Calculated properties

According to r2SCAN + T-matrix and Boltzmann transport, carbon incorporated on the boron sublattice (C_{B}) in zincblende BAs (charge-neutral, 1 unpaired spin) (remark: this method missed its lab check; leaves out scattering by the defect's spin or reorientation; rough, as its electronic state depends on the k-points; sensitive to a small gap between the defect's levels) has a lattice thermal conductivity at 300 K (1e17 defects/cm³) of 1440 W/(m K), a lattice thermal conductivity at 300 K (1e18 defects/cm³) of 1320 W/(m K), a lattice thermal conductivity at 300 K (1e19 defects/cm³) of 765 W/(m K), a lattice thermal conductivity at 300 K (1e20 defects/cm³) of 226 W/(m K) and a lattice thermal conductivity at 300 K (1e21 defects/cm³) of 78.9 W/(m K).